transition-state theory with Eckart tunneling on r2SCAN-D4//ωB97X-D3(BJ) gives the metathesis reaction HfF<sub>4</sub> + BCl<sub>3</sub> → HfClF<sub>3</sub> + BCl<sub>2</sub>F in the gas phase (remark: not checked against measurements; overstated, as the saddle lies below the reactants) a log10 of the rate constant in cm³ molecule⁻¹ s⁻¹ (100 °C, high-pressure limit) of -12.2, a log10 of the rate constant in cm³ molecule⁻¹ s⁻¹ (200 °C, high-pressure limit) of -12.5, a log10 of the rate constant in cm³ molecule⁻¹ s⁻¹ (300 °C, high-pressure limit) of -12.6 and a log10 of the rate constant in cm³ molecule⁻¹ s⁻¹ (400 °C, high-pressure limit) of -12.7. transition-state theory with Eckart tunneling on PBE0-D3(BJ)//ωB97X-D3(BJ) predicts that the bimolecular oxidative-addition reaction between RhH(PF<sub>3</sub>)<sub>3</sub>(g) and SiH<sub>4</sub>(g) producing RhH<sub>2</sub>(SiH<sub>3</sub>)(PF<sub>3</sub>)<sub>3</sub>(g) (remark: the same calculation in ωB97M-V missed its lab check on rates; a far lower saddle may exist; overstated, as the saddle lies below the reactants; may be far slower at low pressure) has a log10 of the rate constant in cm³ molecule⁻¹ s⁻¹ (100 °C, high-pressure limit) of -9.4, a log10 of the rate constant in cm³ molecule⁻¹ s⁻¹ (200 °C, high-pressure limit) of -9.5, a log10 of the rate constant in cm³ molecule⁻¹ s⁻¹ (300 °C, high-pressure limit) of -10.0 and a log10 of the rate constant in cm³ molecule⁻¹ s⁻¹ (400 °C, high-pressure limit) of -10.4. transition-state theory with Eckart tunneling on ωB97M-V//ωB97X-D3(BJ) predicts that the homogeneous gas-phase protolytic reaction between SiH<sub>2</sub>I<sub>2</sub> and (CH<sub>3</sub>)<sub>3</sub>CNH<sub>2</sub> producing SiHI<sub>2</sub>NHC(CH<sub>3</sub>)<sub>3</sub> and H<sub>2</sub> (remark: this method missed its lab check on rates) has a log10 of the rate constant in cm³ molecule⁻¹ s⁻¹ (100 °C, high-pressure limit) of -33.7, a log10 of the rate constant in cm³ molecule⁻¹ s⁻¹ (200 °C, high-pressure limit) of -30.1, a log10 of the rate constant in cm³ molecule⁻¹ s⁻¹ (300 °C, high-pressure limit) of -27.7 and a log10 of the rate constant in cm³ molecule⁻¹ s⁻¹ (400 °C, high-pressure limit) of -25.9. transition-state theory with Eckart tunneling on r2SCAN-D4//ωB97X-D3(BJ) predicts that the gas-phase protolysis Rh(EtCp)(chd) + HCOOH → Rh(HCOO)(chd) + EtCpH (EtCpH: 1-ethylcyclopentadiene, chd: 1,3-cyclohexadiene) (remark: the same calculation in ωB97M-V missed its lab check on rates) has a log10 of the rate constant in cm³ molecule⁻¹ s⁻¹ (100 °C, high-pressure limit) of -27.4, a log10 of the rate constant in cm³ molecule⁻¹ s⁻¹ (200 °C, high-pressure limit) of -24.8, a log10 of the rate constant in cm³ molecule⁻¹ s⁻¹ (300 °C, high-pressure limit) of -23.0 and a log10 of the rate constant in cm³ molecule⁻¹ s⁻¹ (400 °C, high-pressure limit) of -21.7. transition-state theory with Eckart tunneling on r2SCAN-D4//ωB97X-D3(BJ) predicts that the gas-phase protolysis Hf(N(CH3)2)4 + CH3CH(CH3)OH → Hf(CH3CH(CH3)O)(N(CH3)2)3 + HN(CH3)2 (remark: the same calculation in ωB97M-V missed its lab check on rates; overstated, as the saddle lies below the reactants) has a log10 of the rate constant in cm³ molecule⁻¹ s⁻¹ (100 °C, high-pressure limit) of -9.9, a log10 of the rate constant in cm³ molecule⁻¹ s⁻¹ (200 °C, high-pressure limit) of -11.1, a log10 of the rate constant in cm³ molecule⁻¹ s⁻¹ (300 °C, high-pressure limit) of -12.0 and a log10 of the rate constant in cm³ molecule⁻¹ s⁻¹ (400 °C, high-pressure limit) of -12.6. transition-state theory with Eckart tunneling on PBE0-D3(BJ)//ωB97X-D3(BJ) gives the bimolecular oxidative-addition reaction between Rh(CH<sub>2</sub>CHCH<sub>2</sub>)(CO)(g) and SiH<sub>2</sub>Cl<sub>2</sub>(g) producing Rh(CH<sub>2</sub>CHCH<sub>2</sub>)(SiH<sub>2</sub>Cl)Cl(CO)(g) (remark: the same calculation in ωB97M-V missed its lab check on rates; part of the path wasn't followed, so the barrier may be higher; a lower saddle may exist; overstated, as the saddle lies below the reactants; may be far slower at low pressure) a log10 of the rate constant in cm³ molecule⁻¹ s⁻¹ (100 °C, high-pressure limit) of -9.6, a log10 of the rate constant in cm³ molecule⁻¹ s⁻¹ (200 °C, high-pressure limit) of -9.6, a log10 of the rate constant in cm³ molecule⁻¹ s⁻¹ (300 °C, high-pressure limit) of -10.0 and a log10 of the rate constant in cm³ molecule⁻¹ s⁻¹ (400 °C, high-pressure limit) of -10.7. transition-state theory with Eckart tunneling on ωB97M-V//ωB97X-D3(BJ) gives the gas-phase addition Mo((CH3)3CN)2(N(CH3)2)2 + BH3 → MoH(BH2NC(CH3)3)((CH3)3CN)(N(CH3)2)2 (remark: not checked against measurements; in ωB97M-V at 300 °C it's limited by collisions, so only an upper bound; overstated, as the saddle lies below the reactants; may be far slower at low pressure; the pair may be trapped as a complex) a log10 of the rate constant in cm³ molecule⁻¹ s⁻¹ (100 °C, high-pressure limit) of -9.2, a log10 of the rate constant in cm³ molecule⁻¹ s⁻¹ (200 °C, high-pressure limit) of -9.2, a log10 of the rate constant in cm³ molecule⁻¹ s⁻¹ (300 °C, high-pressure limit) of -9.2 and a log10 of the rate constant in cm³ molecule⁻¹ s⁻¹ (400 °C, high-pressure limit) of -9.4. transition-state theory with Eckart tunneling on r2SCAN-D4//ωB97X-D3(BJ) gives the gas-phase protolysis Rh(MeCp)(chd) + HBr → Rh(chd)Br + MeCpH (MeCpH: 1-methylcyclopentadiene, chd: 1,3-cyclohexadiene) (remark: the same calculation in ωB97M-V missed its lab check on rates; a lower saddle may exist) a log10 of the rate constant in cm³ molecule⁻¹ s⁻¹ (100 °C, high-pressure limit) of -20.2, a log10 of the rate constant in cm³ molecule⁻¹ s⁻¹ (200 °C, high-pressure limit) of -18.9, a log10 of the rate constant in cm³ molecule⁻¹ s⁻¹ (300 °C, high-pressure limit) of -18.0 and a log10 of the rate constant in cm³ molecule⁻¹ s⁻¹ (400 °C, high-pressure limit) of -17.4. transition-state theory with Eckart tunneling on PBE0-D3(BJ)//ωB97X-D3(BJ) predicts that the metathesis reaction SiHF<sub>3</sub> + AlH<sub>3</sub> → SiH<sub>2</sub>F<sub>2</sub> + AlH<sub>2</sub>F in the gas phase (remark: not checked against measurements; overstated, as the saddle lies below the reactants) has a log10 of the rate constant in cm³ molecule⁻¹ s⁻¹ (100 °C, high-pressure limit) of -12.9, a log10 of the rate constant in cm³ molecule⁻¹ s⁻¹ (200 °C, high-pressure limit) of -12.9, a log10 of the rate constant in cm³ molecule⁻¹ s⁻¹ (300 °C, high-pressure limit) of -12.9 and a log10 of the rate constant in cm³ molecule⁻¹ s⁻¹ (400 °C, high-pressure limit) of -12.9. transition-state theory with Eckart tunneling on ωB97M-V//ωB97X-D3(BJ) predicts that the gas-phase ligand exchange GaHF2 + SiH4 → GaH2F + SiH3F (remark: not checked against measurements) has a log10 of the rate constant in cm³ molecule⁻¹ s⁻¹ (100 °C, high-pressure limit) of -16.5, a log10 of the rate constant in cm³ molecule⁻¹ s⁻¹ (200 °C, high-pressure limit) of -15.7, a log10 of the rate constant in cm³ molecule⁻¹ s⁻¹ (300 °C, high-pressure limit) of -15.2 and a log10 of the rate constant in cm³ molecule⁻¹ s⁻¹ (400 °C, high-pressure limit) of -14.8. transition-state theory with Eckart tunneling on PW6B95-D3(BJ)//ωB97X-D3(BJ) gives the metathesis reaction AlF<sub>3</sub> + SiH(CH<sub>3</sub>)<sub>3</sub> → AlHF<sub>2</sub> + SiF(CH<sub>3</sub>)<sub>3</sub> in the gas phase (remark: not checked against measurements) a log10 of the rate constant in cm³ molecule⁻¹ s⁻¹ (100 °C, high-pressure limit) of -15.2, a log10 of the rate constant in cm³ molecule⁻¹ s⁻¹ (200 °C, high-pressure limit) of -15.0, a log10 of the rate constant in cm³ molecule⁻¹ s⁻¹ (300 °C, high-pressure limit) of -14.8 and a log10 of the rate constant in cm³ molecule⁻¹ s⁻¹ (400 °C, high-pressure limit) of -14.7. transition-state theory with Eckart tunneling on r2SCAN-D4//ωB97X-D3(BJ) gives the gas-phase oxidative addition Rh(EtCp) + HF → RhH(EtCp)F (remark: the same calculation in ωB97M-V missed its lab check on rates; needs a change of spin, so may be far slower; another path, which needs no crossing of spins, may set the rate; may be far slower at low pressure) a log10 of the rate constant in cm³ molecule⁻¹ s⁻¹ (100 °C, singlet path, high-pressure limit) of -10.3, a log10 of the rate constant in cm³ molecule⁻¹ s⁻¹ (200 °C, singlet path, high-pressure limit) of -11.0, a log10 of the rate constant in cm³ molecule⁻¹ s⁻¹ (300 °C, singlet path, high-pressure limit) of -11.4 and a log10 of the rate constant in cm³ molecule⁻¹ s⁻¹ (400 °C, singlet path, high-pressure limit) of -11.7. transition-state theory with Eckart tunneling on ωB97M-V//ωB97X-D3(BJ) predicts that the metathesis reaction MoOCl<sub>4</sub> + Ga(CH<sub>3</sub>)<sub>3</sub> → MoO(CH<sub>3</sub>)Cl<sub>3</sub> + Ga(CH<sub>3</sub>)<sub>2</sub>Cl in the gas phase (remark: not checked against measurements; overstated, as the saddle lies below the reactants) has a log10 of the rate constant in cm³ molecule⁻¹ s⁻¹ (100 °C, high-pressure limit) of -15.4, a log10 of the rate constant in cm³ molecule⁻¹ s⁻¹ (200 °C, high-pressure limit) of -15.4, a log10 of the rate constant in cm³ molecule⁻¹ s⁻¹ (300 °C, high-pressure limit) of -15.4 and a log10 of the rate constant in cm³ molecule⁻¹ s⁻¹ (400 °C, high-pressure limit) of -15.3. transition-state theory with Eckart tunneling on r2SCAN-D4//ωB97X-D3(BJ) gives the gas-phase protolysis Ru(Me-amd)2(CO)2 + CH3OH → Ru(Me-amd)(CH3O)(CO)2 + HMe-amd (HMe-amd: N,N'-dimethylacetamidine, Me-amd: N,N'-dimethylacetamidinate) (remark: the same calculation in ωB97M-V missed its lab check on rates) a log10 of the rate constant in cm³ molecule⁻¹ s⁻¹ (100 °C, high-pressure limit) of -20.8, a log10 of the rate constant in cm³ molecule⁻¹ s⁻¹ (200 °C, high-pressure limit) of -18.1, a log10 of the rate constant in cm³ molecule⁻¹ s⁻¹ (300 °C, high-pressure limit) of -17.2 and a log10 of the rate constant in cm³ molecule⁻¹ s⁻¹ (400 °C, high-pressure limit) of -16.8. transition-state theory with Eckart tunneling on r2SCAN-D4//ωB97X-D3(BJ) predicts that the gas-phase protolysis SiH3N(CH3)2 + HN(CH3)2 → SiH2(N(CH3)2)2 + H2 (remark: the same calculation in ωB97M-V missed its lab check on rates) has a log10 of the rate constant in cm³ molecule⁻¹ s⁻¹ (100 °C, high-pressure limit) of -29.5, a log10 of the rate constant in cm³ molecule⁻¹ s⁻¹ (200 °C, high-pressure limit) of -26.6, a log10 of the rate constant in cm³ molecule⁻¹ s⁻¹ (300 °C, high-pressure limit) of -24.7 and a log10 of the rate constant in cm³ molecule⁻¹ s⁻¹ (400 °C, high-pressure limit) of -23.2. transition-state theory with Eckart tunneling on CCSD(T)//ωB97X-D3(BJ) gives the protonolysis reaction SiH₂I₂(g) + CH₃SH(g) → SiH₂ISCH₃(g) + HI(g) (remark: the same calculation in ωB97M-V missed its lab check on rates; part of the path wasn't followed, so the barrier may be higher; its basis overbinds saddles with such heavy atoms, so the barrier is probably too low) a log10 of the rate constant in cm³ molecule⁻¹ s⁻¹ (100 °C, high-pressure limit) of -25.3, a log10 of the rate constant in cm³ molecule⁻¹ s⁻¹ (200 °C, high-pressure limit) of -23.0, a log10 of the rate constant in cm³ molecule⁻¹ s⁻¹ (300 °C, high-pressure limit) of -21.5 and a log10 of the rate constant in cm³ molecule⁻¹ s⁻¹ (400 °C, high-pressure limit) of -20.4. transition-state theory with Eckart tunneling on r2SCAN-D4//ωB97X-D3(BJ) predicts that the gas-phase ligand exchange Ir(cod)Cp + AlH3 → IrH(cod) + AlH2Cp (cod: 1,5-cyclooctadiene) (remark: not checked against measurements; in ωB97M-V at 300 °C it's limited by the products' separation, so only an upper bound; one step's saddle wasn't found in DFT) has a log10 of the rate constant in cm³ molecule⁻¹ s⁻¹ (100 °C, high-pressure limit) of -25.0, a log10 of the rate constant in cm³ molecule⁻¹ s⁻¹ (200 °C, high-pressure limit) of -21.1, a log10 of the rate constant in cm³ molecule⁻¹ s⁻¹ (300 °C, high-pressure limit) of -18.6 and a log10 of the rate constant in cm³ molecule⁻¹ s⁻¹ (400 °C, high-pressure limit) of -16.8. transition-state theory with Eckart tunneling on r2SCAN-D4//ωB97X-D3(BJ) gives the gas-phase reaction of Cp2WH2 with TiCl<sub>4</sub> to give Cp2W(H)Cl and TiHCl<sub>3</sub> (remark: not checked against measurements) a log10 of the rate constant in cm³ molecule⁻¹ s⁻¹ (100 °C, high-pressure limit) of -28.3, a log10 of the rate constant in cm³ molecule⁻¹ s⁻¹ (200 °C, high-pressure limit) of -25.6, a log10 of the rate constant in cm³ molecule⁻¹ s⁻¹ (300 °C, high-pressure limit) of -23.9 and a log10 of the rate constant in cm³ molecule⁻¹ s⁻¹ (400 °C, high-pressure limit) of -22.6. transition-state theory with Eckart tunneling on ωB97M-V//ωB97X-D3(BJ) predicts that the gas-phase oxidative addition Pt(PF3)3 + CH4 → PtH(CH3)(PF3)3 (remark: this method missed its lab check on rates; may be far slower at low pressure) has a log10 of the rate constant in cm³ molecule⁻¹ s⁻¹ (100 °C, high-pressure limit) of -31.0, a log10 of the rate constant in cm³ molecule⁻¹ s⁻¹ (200 °C, high-pressure limit) of -27.2, a log10 of the rate constant in cm³ molecule⁻¹ s⁻¹ (300 °C, high-pressure limit) of -24.6 and a log10 of the rate constant in cm³ molecule⁻¹ s⁻¹ (400 °C, high-pressure limit) of -22.8. transition-state theory with Eckart tunneling on ωB97M-V//ωB97X-D3(BJ) gives the bimolecular oxidative-addition reaction between Co(CO)<sub>2</sub>(NO)(g) and HBr(g) producing CoHBr(CO)<sub>2</sub>(NO)(g) (remark: this method missed its lab check on rates; spin-contaminated; overstated, as the saddle lies below the reactants; may be far slower at low pressure) a log10 of the rate constant in cm³ molecule⁻¹ s⁻¹ (100 °C, high-pressure limit) of -12.8, a log10 of the rate constant in cm³ molecule⁻¹ s⁻¹ (200 °C, high-pressure limit) of -12.9, a log10 of the rate constant in cm³ molecule⁻¹ s⁻¹ (300 °C, high-pressure limit) of -13.0 and a log10 of the rate constant in cm³ molecule⁻¹ s⁻¹ (400 °C, high-pressure limit) of -13.0. transition-state theory with Eckart tunneling on PW6B95-D3(BJ)//ωB97X-D3(BJ) predicts that the homogeneous gas-phase protolytic reaction between Ti(OH)Cl<sub>3</sub> and H<sub>2</sub>O producing Ti(OH)<sub>2</sub>Cl<sub>2</sub> and HCl (remark: the same calculation in ωB97M-V missed its lab check on rates) has a log10 of the rate constant in cm³ molecule⁻¹ s⁻¹ (100 °C, high-pressure limit) of -19.8, a log10 of the rate constant in cm³ molecule⁻¹ s⁻¹ (200 °C, high-pressure limit) of -18.6, a log10 of the rate constant in cm³ molecule⁻¹ s⁻¹ (300 °C, high-pressure limit) of -17.8 and a log10 of the rate constant in cm³ molecule⁻¹ s⁻¹ (400 °C, high-pressure limit) of -17.1. transition-state theory with Eckart tunneling on r2SCAN-D4//ωB97X-D3(BJ) predicts that the metathesis reaction Pt(CH<sub>3</sub>)Cl(CO)<sub>2</sub> + Al(CH<sub>3</sub>)<sub>3</sub> → Pt(CH<sub>3</sub>)<sub>2</sub>(CO)<sub>2</sub> + Al(CH<sub>3</sub>)<sub>2</sub>Cl in the gas phase (remark: not checked against measurements; overstated, as the saddle lies below the reactants) has a log10 of the rate constant in cm³ molecule⁻¹ s⁻¹ (100 °C, high-pressure limit) of -13.4, a log10 of the rate constant in cm³ molecule⁻¹ s⁻¹ (200 °C, high-pressure limit) of -13.9, a log10 of the rate constant in cm³ molecule⁻¹ s⁻¹ (300 °C, high-pressure limit) of -14.1 and a log10 of the rate constant in cm³ molecule⁻¹ s⁻¹ (400 °C, high-pressure limit) of -14.3. transition-state theory with Eckart tunneling on r2SCAN-D4//ωB97X-D3(BJ) predicts that the homogeneous gas-phase protolytic reaction between Ta(CH<sub>3</sub>)(NH<sub>2</sub>)<sub>2</sub>Cl<sub>2</sub> and NH<sub>3</sub> producing Ta(NH<sub>2</sub>)<sub>3</sub>Cl<sub>2</sub> and CH<sub>4</sub> (remark: the same calculation in ωB97M-V missed its lab check on rates) has a log10 of the rate constant in cm³ molecule⁻¹ s⁻¹ (100 °C, high-pressure limit) of -18.4, a log10 of the rate constant in cm³ molecule⁻¹ s⁻¹ (200 °C, high-pressure limit) of -17.6, a log10 of the rate constant in cm³ molecule⁻¹ s⁻¹ (300 °C, high-pressure limit) of -17.1 and a log10 of the rate constant in cm³ molecule⁻¹ s⁻¹ (400 °C, high-pressure limit) of -16.7. transition-state theory with Eckart tunneling on CCSD(T)//ωB97X-D3(BJ) gives the homogeneous gas-phase protolytic reaction between SiH<sub>2</sub>(OCH<sub>3</sub>)<sub>2</sub> and H<sub>2</sub> producing SiH<sub>3</sub>OCH<sub>3</sub> and CH<sub>3</sub>OH (remark: the same calculation in ωB97M-V missed its lab check on rates) a log10 of the rate constant in cm³ molecule⁻¹ s⁻¹ (100 °C, high-pressure limit) of -43.5, a log10 of the rate constant in cm³ molecule⁻¹ s⁻¹ (200 °C, high-pressure limit) of -36.8, a log10 of the rate constant in cm³ molecule⁻¹ s⁻¹ (300 °C, high-pressure limit) of -32.5 and a log10 of the rate constant in cm³ molecule⁻¹ s⁻¹ (400 °C, high-pressure limit) of -29.4. transition-state theory with Eckart tunneling on PBE0-D3(BJ)//ωB97X-D3(BJ) gives the metathesis reaction Nb(C<sub>2</sub>H<sub>5</sub>)F<sub>4</sub> + Zn(C<sub>2</sub>H<sub>5</sub>)<sub>2</sub> → Nb(C<sub>2</sub>H<sub>5</sub>)<sub>2</sub>F<sub>3</sub> + Zn(C<sub>2</sub>H<sub>5</sub>)F in the gas phase (remark: not checked against measurements; overstated, as the saddle lies below the reactants) a log10 of the rate constant in cm³ molecule⁻¹ s⁻¹ (100 °C, high-pressure limit) of -16.5, a log10 of the rate constant in cm³ molecule⁻¹ s⁻¹ (200 °C, high-pressure limit) of -15.9, a log10 of the rate constant in cm³ molecule⁻¹ s⁻¹ (300 °C, high-pressure limit) of -15.8 and a log10 of the rate constant in cm³ molecule⁻¹ s⁻¹ (400 °C, high-pressure limit) of -15.8.